Calculated properties

Compound; Space group; System; Functional; Result
ordered Pb2SnS1.5Se1.5; Cm, No. 8; biaxially strained by -1.5% in the (100) plane, cell otherwise fixed; r2SCAN; theoretical band-gap energy 0.29 eV
BeCd2SSe2; Imm2, No. 44; -; r2SCAN; theoretical direct gap Eg,dir 1.552 eV